{"formula": "interstitial In in amorphous MoN", "case": "largest interstitial voids as initial sites, relaxed, arithmetic mean over sites", "xc": "PBEsol on r2SCAN geometries", "remark": "the same calculation in r2SCAN missed its lab check; a learned potential made the glass; some hops end in hardly any well; other atoms move most in some hops; single hops understate the barrier to diffusion", "barrier of the easiest single hop [eV]": 1.77, "solution energy at the easiest hop's saddle (against bulk In) [eV]": 2.91}
{"formula": "non-crystalline In–Ga–Zn oxide with [In]:[Ga]:[Zn] = 2:1:1", "case": "O atom (bonded to 3 In; 3.58 Å from the defect) at an O vacancy holding one H (charge -1; as H on metal; the missing O was bonded to 3 In and 1 Zn; nearest metals Zn at 1.7 Å, In at 1.9 Å, In at 2.0 Å, In at 2.4 Å and Ga at 3.7 Å)", "xc": "r²SCAN", "remark": "not checked against measurements; a learned potential made the glass; it may ionize in a larger cell; metals trap two of the electrons, and in HSE06 such forms are almost never as stable as charge +1; without the cell's charged background, about 0.2 eV higher per unit of positive charge; with the core hole its sign may differ", "initial-state O 1s binding-energy shift (relative to its element's mean in the defect-free film) [eV]": -0.66, "initial-state O 1s binding-energy shift (relative to the same atom without the defect) [eV]": -0.33}
{"formula": "tetragonal P4mm PbZr₀.₅Ti₀.₅O₃(001) ferroelectric capacitor with Ir(001) electrodes under short-circuit boundary conditions", "case": "16 cation planes thick, ending in (Zr,Ti)O2 below and PbO above, ordered alloy, fcc Ir strained to fit the film, abrupt single-domain model, polarized toward the top interface", "xc": "TASK on r2SCAN+rVV10 geometries", "remark": "the same calculation in HSE06 missed its lab check", "electron barrier (interface that the polarization points away from) [eV]": 1.50, "electron barrier (interface that the polarization points toward) [eV]": 1.68, "hole barrier (interface that the polarization points away from) [eV]": 1.90, "hole barrier (interface that the polarization points toward) [eV]": 1.72}
{"formula": "niobium-doped Ga₂O₃ in the α (R-3c) phase (Nb on 3.12% of Ga sites, 1.3×10²¹ Nb atoms per cm³)", "case": "periodically repeated neutral dopants, lattice constants fixed at the undoped r2SCAN values, no SOC", "xc": "LAK on r2SCAN geometries", "remark": "not checked against measurements", "mean energy of the lowest minority-spin Nb d level in the conduction band (above the valence band edge) [eV]": 5.79, "bottom of the lowest minority-spin Nb d level in the conduction band (above the valence band edge) [eV]": 5.71, "top of the lowest minority-spin Nb d level in the conduction band (above the valence band edge) [eV]": 5.98, "filling of the lowest minority-spin Nb d level in the conduction band [%]": 0.0, "share on Nb of the lowest minority-spin Nb d level in the conduction band [%]": 72}
{"formula": "BCl₃ on clean Cu(110)", "case": "intact molecule, surface coverage 0.93 nm^-2", "xc": "vdW-DF2", "shortest bond from adsorbate B to surface Cu [Å]": 2.13}
{"formula": "non-crystalline HfO₂ layer over a non-crystalline InGaZn₄O₇ underlayer", "case": "Zn atom (bonded to 4 O at 1.88 to 2.02 Å; 5.0 Å from the defect's centre; 6.9 Å into the amorphous InGaZn4O7 from the other interface) at N on O's site with added H (charge +6; 4.0 Å into the amorphous InGaZn4O7 from the interface) in a stack", "xc": "HSE06 ΔSCF", "remark": "atoms' shifts narrowly missed their lab check; one small model of the interface; includes a wider rearrangement of the stack; an unsure alignment; atoms move off their sites", "core-level Zn 2p binding-energy shift (relative to the mean line inside the amorphous InGaZn4O7 without the defect) [eV]": 0.03}
{"formula": "3C-SiC", "case": "vanadium replacing Si, 3C polytype, charge 0, spin 1/2, about D2d symmetry, nucleus: V with 4 C at 1.96 Å, part of the defect and with the most spin", "xc": "r2SCAN on HSE06 geometries", "remark": "not checked against measurements", "quadrupole coupling eQVzz/h of ⁵¹V [MHz]": -6.50}
{"formula": "Ge(OH)₂F-GeH₃ + HO₂⁻ reaction (aqueous Ge-Ge oxidation, cluster model of Ge)", "case": "stepwise oxidative pathway, 1 M etchant, 3 added explicit waters", "xc": "ωB97M-V/SMD//B3LYP-D4", "remark": "this method missed its lab check; the change with temperature is unreliable; probably too high, as this functional overestimates saddles with a long O-O bond; ωB97M-V's barriers for Ge and SiGe are far above those from measured etch rates", "Gibbs energy barrier at 80 °C (largest rise from the reactants or any minimum reached first) [kJ/mol]": 82.1, "log10 of the Eyring rate per bond in s⁻¹ (80 °C, 1 mol/L of etchant)": 0.7}
{"formula": "layered hexagonal (held flat) AlN with Zn on 16.7% of the cation sites and Zr on 16.7% of the cation sites", "case": "clamped to the wurtzite phase's (0001) plane at 0% biaxial strain, one quasi-random Al32Zn8Zr8N48 cell", "xc": "HSE06 on r2SCAN+rVV10 geometries", "remark": "not checked against measurements", "highest filled level relative to the wurtzite film's (aligned at the anions) [eV]": 0.56, "lowest empty level relative to the wurtzite film's (aligned at the anions) [eV]": -0.51}
{"formula": "rutile TiO₂", "case": "Tc replacing Ti (Tc_Ti), M_tot = 3 μ_B at q = -2, M_tot = 4 μ_B at q = -3", "xc": "HSE06", "remark": "depends on the cell's size", "mass-weighted displacement ΔQ between the charge states (-2/-3) [amu^½ Å]": 2.21, "largest displacement of an atom between the charge states (-2/-3) [Å]": 0.10}
{"formula": "GaSb", "sg": "F-43m, #216", "case": "tensile loading in the [211] direction, uniaxial stress state", "xc": "r²SCAN", "strain energy (at 15% tensile strain) [meV/atom]": 143.2, "strain energy (at 17.5% tensile strain) [meV/atom]": 184.3, "strain energy (at 19.1% tensile strain) [meV/atom]": 211.3, "strain energy (at 20% tensile strain) [meV/atom]": 226.2, "strain energy (at 21.2% tensile strain) [meV/atom]": 246.9, "strain energy (at 22.5% tensile strain) [meV/atom]": 266.7}
{"formula": "amorphous In-Ga-Zn oxide (In:Ga:Zn = 1:1:4)", "case": "Zn atom (bonded to 4 O at 1.96 to 2.10 Å), defect-free, quenched sample 6", "xc": "r2SCAN with semicore states", "remark": "such values missed their lab check; a learned potential made the glass", "quadrupole coupling C_Q of ⁶⁷Zn [MHz]": 18.1}